{"compound": "BrI2La", "space_group": "Cmcm, orthorhombic", "system": "(010) in-plane biaxial strain of -1.5%", "method": "r²SCAN+D4", "calculated minimum direct energy gap [eV]": 2.729}